Simulation summary

Q: What does r2SCAN meta-GGA give for BeCd4SSe4 (#44)?
A: The mean electron effective mass is 0.14 m_e.

Q: What does rVV10 give for Ge2PtSe2S4 (Cm) (remark: doubtful)?
A: The mean electron effective mass is 0.44 m_e.

Task: estimate the MS1 result for Hf2SnZrSe8 (#156).
Answer: mean electron effective mass 0.48 m_e

Q: What does optPBE-vdW give for RbNaOsO4 (#82)?
A: The mean electron effective mass is 3.11 m_e.

Q: What does DFT (PBEsol) give for CdZn2In2O6 (#160)?
A: The mean electron effective mass is 0.12 m_e.

Task: estimate the HSE06 hybrid DFT result for BeZnSi2P4 (#82).
Answer: mean electron effective mass 0.38 m_e

Task: estimate the DFT (PBEsol) result for CsK2F3 (#164).
Answer: mean electron effective mass 0.46 m_e

Task: estimate the HISS result for La2NbAsO8 (#119).
Answer: mean electron effective mass 1.41 m_e

Q: What does HISS give for Ga7P3As2Sb2 (R3m)?
A: The mean electron effective mass is 0.15 m_e.

Q: What does MS1 give for PbCd3S4 (#121)?
A: The mean electron effective mass is 0.64 m_e.

Q: What does GLLB-SC give for BaSrPCl (#160)?
A: The mean electron effective mass is 0.54 m_e.

Task: estimate the rSCAN result for CsAgPo (P4/nmm).
Answer: mean electron effective mass 0.12 m_e

Q: What does SG4 give for LaSbO4 (#88)?
A: The mean electron effective mass is 0.46 m_e.

Q: What does MGGAC give for AgZn2AlS4 (#121)?
A: The mean electron effective mass is 0.25 m_e.

Task: estimate the DFT (PBEsol) result for BaCaZnS3 (#63).
Answer: mean electron effective mass 0.45 m_e

Q: What does WC give for Ba2AuP (#225)?
A: The mean electron effective mass is 0.14 m_e.

Q: What does HSE12 give for MgIn2ZrN4 (I-42m)?
A: The mean electron effective mass is 0.34 m_e.

Q: What does r2SCAN meta-GGA give for Rb3WO3F3 (#146)?
A: The mean electron effective mass is 2.74 m_e.

Task: estimate the TASK result for CaCu2SiS4 (#121) (remark: doubtful).
Answer: mean electron effective mass 0.98 m_e

Task: estimate the DFT (PBEsol) result for NaAg4Br5 (I4/mmm).
Answer: mean electron effective mass 0.20 m_e

Q: What does DFT (PBEsol) give for Rb2LuGaBr6 (R-3)?
A: The mean electron effective mass is 0.63 m_e.

Q: What does HLE17 give for NaLi3Sr2Te4 (#8) (remark: doubtful)?
A: The mean electron effective mass is 0.81 m_e.

Q: What does r2SCAN meta-GGA give for Cs2CdSnI6 (#225)?
A: The mean electron effective mass is 0.20 m_e.

Task: estimate the DFT (PBEsol) result for rock-salt BaTe (external pressure of 1 GPa).
Answer: mean electron effective mass 0.33 m_e